tetragonal Ti2In5 intermetallic (P4/mbm, #127)
functional: PBEsol+DMFT
max. long-lived d moment (PM state): 0.419 Bohr magnetons
highest instantaneous on-site magnetic moment of the d electrons: 1.705 Bohr magnetons

rhombohedral indium chromium vanadium telluride (InCr3VTe8) (R3m, #160), v_Te^0 (next to 2 Cr, 1 In and 1 V), 26-atom simulation cell
functional: PBEsol+DMFT
max. long-lived d moment (PM state): 3.599 Bohr magnetons
highest instantaneous on-site magnetic moment of the d electrons: 3.792 Bohr magnetons